HSE06 on r²SCAN geometries run on ZnS (zinc sulphide) (space group F-43m, No. 216), non-dissociated screw dislocation, Burgers vector 1/2⟨110⟩, line along ⟨110⟩, core structure: shuffle set, in the middle of a six-membered ring, dipole array with cores 19 Å apart (remark: this method missed its lab check) finished: topmost filled level measured from the top of the bulk valence band, at a bulk gap of 3.38 eV = 0.13 eV, LUMO energy above the bulk valence-band edge, with a bulk bandgap of 3.38 eV = 3.19 eV
r2SCAN run on GaSb (gallium antimonide) (space group F-43m, No. 216), Frank partial at the edge of an interstitial-type faulted loop, Burgers vector 1/3⟨111⟩, line along ⟨110⟩, fault plane (111), lowest core structure found, dipole array with cores 22 Å apart (remark: the same calculation in HSE06 missed its lab check; the cell has little or no gap, so it may not be converged) finished: E_HOMO − E_VBM(bulk) over both dislocation cores, with bulk E_g = 0.42 eV = 0.12 eV, E_LUMO − E_VBM(bulk), lowest over both cores (bulk E_g = 0.42 eV) = 0.15 eV
HSE06 on r²SCAN geometries run on ZnSe (zinc(II) selenide) (space group F-43m, No. 216), 90° Shockley partial dislocation, Burgers vector 1/6⟨112⟩, line along ⟨110⟩, glide plane (111), core structure: glide set, unreconstructed, dipole array with cores 19 Å apart (remark: this method missed its lab check) finished: E_HOMO − E_VBM(bulk) over both dislocation cores, with bulk E_g = 2.42 eV = 1.48 eV, E_LUMO − E_VBM(bulk), lowest over both cores (bulk E_g = 2.42 eV) = 2.10 eV
HSE06 on r²SCAN geometries run on SiC (space group F-43m), 90° Shockley partial, Burgers vector 1/6⟨112⟩, line along ⟨110⟩, glide plane (111), core structure: glide set, with the single-period reconstruction, dipole array with cores 15 Å apart (remark: this method missed its lab check) finished: E_HOMO − E_VBM(bulk) over both dislocation cores, with bulk E_g = 2.23 eV = 0.55 eV, E_LUMO − E_VBM(bulk), lowest over both cores (bulk E_g = 2.23 eV) = 2.28 eV
dielectric-dependent r²SCAN hybrid on r²SCAN geometries run on ZnTe (zinc telluride) (space group F-43m, No. 216), Frank partial at the edge of an interstitial-type faulted loop, Burgers vector 1/3⟨111⟩, line along ⟨110⟩, fault plane (111), lowest core structure found, dipole array with cores 22 Å apart (remark: the same calculation in HSE06 missed its lab check) finished: E_HOMO − E_VBM(bulk) over both dislocation cores, with bulk E_g = 2.5 eV = 0.47 eV, E_LUMO − E_VBM(bulk), lowest over both cores (bulk E_g = 2.5 eV) = 1.95 eV
HSE06 on r²SCAN geometries run on InN (indium(III) nitride) (space group P6_3mc, No. 186), threading screw dislocation (TSD), Burgers vector [0001], line along [0001], lowest core structure found, dipole array with cores 20 Å apart (remark: this method missed its lab check; the cell has little or no gap, so it may not be converged) finished: topmost filled level measured from the top of the bulk valence band, at a bulk gap of 0.68 eV = 1.17 eV, LUMO energy above the bulk valence-band edge, with a bulk bandgap of 0.68 eV = 1.40 eV
HSE06 on r²SCAN geometries run on GaAs (gallium(III) arsenide) (space group F-43m, No. 216), Frank partial at the edge of a vacancy-type faulted loop, Burgers vector 1/3⟨111⟩, line along ⟨110⟩, fault plane (111), core structure: 5/7 ring, with every atom fourfold, dipole array with cores 17 Å apart (remark: this method missed its lab check; the cell has little or no gap, so it may not be converged; bands overlap or are partly filled) finished: E_HOMO − E_VBM(bulk) over both dislocation cores, with bulk E_g = 1.36 eV = 0.60 eV, E_LUMO − E_VBM(bulk), lowest over both cores (bulk E_g = 1.36 eV) = 0.72 eV
r2SCAN run on BN (boron nitride) (space group F-43m, No. 216), Lomer dislocation, Burgers vector 1/2⟨110⟩, line along ⟨110⟩, glide plane (001), lowest core structure found, dipole array with cores 11 Å apart (remark: the same calculation in HSE06 missed its lab check; the crystal between the cell's cores is strongly sheared) finished: E_HOMO − E_VBM(bulk) over both dislocation cores, with bulk E_g = 5.0 eV = 1.71 eV, E_LUMO − E_VBM(bulk), lowest over both cores (bulk E_g = 5.0 eV) = 3.64 eV